DFT results

| Formula | Space group | Case | Method | Computed VBM–CBM gap [eV] | experiment |
|---|---|---|---|---|---|
| tetragonal Rb2Ge2Cl3Br3 | P-4m2 | with the lattice vectors of Cs2Ge2Cl3Br3 | HSE06@PBE | 0.99 | - |
| NbWCo4 | F-43m | - | PBEsol | 0.00 | - |
| monoclinic Mg2Cd3SeTe4 | Cm | with the lattice vectors of Mg2Zn3SeTe4 | vdW-DF-cx | 0.89 | - |
| hexagonal WSi2 | - | (0001) biaxial strain, ε∥ = -4.5%, ε⊥ = 0 | HSE06 | 0.66 | WSi2 (hexagonal, P6222): band gap = 0.4 eV (film, resistivity vs temperature) |
| Ti2TaMoSe8 | Pmm2 | -2.4% biaxial strain in the (010) plane | rev-vdW-DF2 | 0.00 | - |
| BaSrZr2O6 | Amm2 | - | PBEsol | 3.26 | - |
| hexagonal SnSeTe | P63mc | - | LDA (VWN) | 0.00 | - |
| orthorhombic PbSi3C4 | Amm2 | - | GFN1-xTB (tight binding) | 1.59 | - |